| Formula | Case | Method | Remark | Quadrupole coupling eQVzz/h of ⁷⁵As [MHz] | Net spin on the atom (in its Voronoi cell) [electrons] |
|---|---|---|---|---|---|
| zinc blende GaAs | substitutional Te impurity at the As site complexed with a Ga vacancy defect, charge -1, spin 1/2, about Cs symmetry, nucleus: As with 4 Ga at 2.45 to 2.48 Å, 4.06 Å from the atom with the most spin, mean of 2 alike | r2SCAN on HSE06 geometries | sensitive to the k-mesh | 11.3 | 0.046 |